[HSE06 hybrid DFT] HgGeSe2 (No. 31), (001) in-plane biaxial strain of +2.4% (remark: doubtful): calculated band gap = 1.00 eV
[MACE-MPA-0 (machine-learned potential)] HfSiGeO6 (No. 3) (remark: without LO-TO splitting): highest zone-center phonon = 997 cm-1
[DFT (PBE)] Hg3ZnSe2TeS (No. 6), (001) in-plane biaxial strain of -2%: calculated band gap = 0.00 eV
[DFT (PBE)] B2 LaZn: density = 6.364 g/cm³, mean distance to the nearest neighbour = 3.259 Å, lattice constant a = 3.763 Å, mean distance from the La site to its 8 nearest neighbours = 3.259 Å [experimental value: a = 3.759 Å (CsCl type, 298 K)]
[r2SCAN meta-GGA] C15 TaCo2, +3.6% [001] uniaxial strain: magnetic moment = 1.15 μB/atom
[DFT (PBEsol)] Mg2HfSiO6 (Cc) (remark: doubtful): hole mass (harmonic mean over directions) = 2.815 m_e
[SCAN] GaInO3 (No. 167): electron effective mass = 0.20 m_e
[DFT (PBE)] IrMoO5 (No. 38), under biaxial strain of +3% in the (001) plane, other dimensions fixed: mean distance to the nearest neighbour = 1.934 Å, shortest distance from O to its first shell of neighbours = 1.787 Å, longest distance from O to its first shell of neighbours = 2.074 Å
[DFT-LDA] BaLaZr2O6 (No. 225): volume = 14.0 Å³/atom
[rev-vdW-DF2] Sn2SSeTe2 (No. 156), using the Pt2SSeTe2 cell parameters: density of states within about 0.2 eV of the Fermi level = 0.426 states/eV per atom
[SCAN] ScBi2FeO6 (No. 146), +0.75% [0001] uniaxial strain (remark: not the ground state): largest spin moment on one atom = 4.100 μB
[PET-MAD-S 1.6+D3(BJ) (machine-learned potential)] BeGeS3 (R3m), -0.8% biaxial strain in the (0001) plane: volume = 18.9 Å³/atom
[DFT (PBEsol)] Zn2AgBiO4 (Pmc21): density = 7.871 g/cm³, mean distance to the nearest neighbour = 2.051 Å, lattice constant a = 3.061 Å, lattice constant b = 11.44 Å, lattice constant c = 6.164 Å, mean distance from the Zn site to its 5 nearest neighbours = 2.056 Å
[PBEsol+D3(BJ)] RbAgS (No. 129), using the RbNaS cell parameters: hole mass (harmonic mean over directions) = 0.911 m_e
[HSE06@PBE] InAlSb2 (No. 115), (001) in-plane biaxial strain of -1.5%: calculated band gap = 0.92 eV
[revPBE] CaMg4Sc (No. 187): density of states within about 0.4 eV of the Fermi level = 0.928 states/eV per atom